Al (space group Fm$\bar{3}$m), kink in the A-type step on the (111) surface, non-reconstructed (9 7 13) vicinal model, 7.1 Å between kinks, 9.5 Å terraces
functional: LDA on rescaled PBEsol geometries
remark: the same calculation in r2SCAN+rVV10 missed its lab check; not converged with the slab's thickness or the k-mesh
formation energy per kink: 93 meV
average thermal kink spacing estimated at 25 °C for non-interacting kinks: 5.7 nm
average thermal kink spacing estimated at 200 °C for non-interacting kinks: 1.7 nm
average thermal kink spacing estimated at 400 °C for non-interacting kinks: 0.99 nm